With r²SCAN, we obtain for CaLaPd2In4 (space group Amm2) a quadrupole coupling size (La) of 40.5 MHz and a highest NQR line (La) of 8.66 MHz.

With r²SCAN, we obtain for Sc$_{3}$PtZn$_{3}$Si$_{2}$ (space group #189) a quadrupole coupling size (Zn) of 10.8 MHz, a highest NQR line (Zn) of 3.03 MHz, a field gradient Vzz (Si) of -2.15 ×10²¹ V/m² and a field gradient's asymmetry (Si) of 0.00.

With r²SCAN, we obtain for Cs$_{2}$TaF$_{7}$ (space group #15) a quadrupole coupling size (Ta) of 1440 MHz and a highest NQR line (Ta) of 284 MHz.

With r²SCAN, we obtain for Ba$_{2}$Ag$_{7}$Zn (space group #115) a quadrupole coupling size (Zn) of 9.17 MHz and a highest NQR line (Zn) of 2.75 MHz.

With r²SCAN, we obtain for Zr2Pt9Ge (space group P4/mmm) a quadrupole coupling size (Ge) of 0.209 MHz and a highest NQR line (Ge) of 0.035 MHz.

With r²SCAN, we obtain for CsIrO$_{4}$ (space group #88) a quadrupole coupling size (O) of 7.18 MHz and a highest NQR line (O) of 2.15 MHz.

With r²SCAN, we obtain for ordered Hf$_{0.5}$Zr$_{0.5}$Ga (space group #109) a quadrupole coupling size (Zr) of 7.98 MHz and a highest NQR line (Zr) of 2.34 MHz.

Calculations on Ba$_{2}$LaCu$_{5}$S$_{6}$ (space group #12) with r²SCAN yield a quadrupole coupling size (La) of 16.3 MHz and a highest NQR line (La) of 3.50 MHz.